First-principles data

## 2×1-reconstructed clean Si(001), reaction SbH3(g) → SbH2* + H* (dissociative adsorption) at the two atoms of one dimer (bare Si and bare Si), A = 2.36 nm² per surface cell
transition-state theory on HSE06-D3(BJ)//r²SCAN+rVV10 results
remark: r2SCAN+rVV10 missed its lab check on barriers; a lower path may exist
base-10 logarithm of the rate constant (s⁻¹) at 400 °C, with the adsorbed state as the initial state: 8.5
base-10 logarithm of the rate constant (s⁻¹) at 600 °C, with the adsorbed state as the initial state: 9.4
base-10 logarithm of the rate constant (s⁻¹) at 800 °C, with the adsorbed state as the initial state: 10.0
base-10 logarithm of the rate constant (s⁻¹) at 1000 °C, with the adsorbed state as the initial state: 10.4